Computed values

corundum (Al2O3), defect pair of an Al vacancy and substitutional Si on the Al site (V_Al–Si_Al), charge 0, spin 1, about C1 symmetry, nucleus: Al with 6 O at 1.80 to 2.07 Å, 1.94 Å from the atom with the most spin, mean of 2 alike; r2SCAN on HSE06 geometries; quadrupole coupling eQVzz/h of ²⁷Al: 1.98 MHz; net spin on the atom (in its Voronoi cell): -0.006 electrons
w-AlN, substitutional P on the Al site (P_Al), charge -1, spin 1/2, about Cs symmetry, nucleus: Al with 4 N at 1.82 to 1.91 Å, 3.5 Å from the atom with the most spin, mean of 2 alike; DD-PBE0 on HSE06 geometries (remark: this charge is never the stable one); quadrupole coupling eQVzz/h of ²⁷Al: -6.67 MHz; net spin on the atom (in its Voronoi cell): 0.002 electrons